Calculated properties

Task: estimate the transition-state theory on rev-vdW-DF2//r2SCAN+rVV10 (no better than guessing on published processes) result for the initial uptake of MoOF4 after the inhibitor acetylacetone (enol) (100 Pa; a layer with a one-molecule gap in each cell wherever it stays) on adsorbate-free TiN(100) paired with non-crystalline SiO2 bearing 4.1 OH per square nanometre (precursor supplied at 10 Pa) (remark: this method missed its lab check on sticking probabilities; first steps on ideal surfaces, not a film's selectivity; one patch of a glass that a learned potential made; the slab has a lower form; this approach missed its lab check on selectivity; uptake on TiN(100) may be too high).
Answer: log10 of the uptake rate on TiN(100) over that on SiO2 (250 °C) 0.7, log10 of the uptake rate on TiN(100) over that on SiO2 (400 °C) 1.5 and log10 of the uptake rate on TiN(100) over that on SiO2 (550 °C) 2.1